Simulation summary

SrSnO3 [P21/m]
functional: r2SCAN + SOC
hole-band spin splitting: 0.00 meV
valence-band spin-splitting constant: 0.00 eV Å
energy separation of the spin-split conduction bands: 0.00 meV
spin-splitting parameter α of the conduction band: 0.00 eV Å

Br8Hg3Rb2 [C2/m]
functional: r2SCAN + SOC
hole-band spin splitting: 0.00 meV
valence-band spin-splitting constant: 0.00 eV Å
energy separation of the spin-split conduction bands: 0.00 meV
spin-splitting parameter α of the conduction band: 0.00 eV Å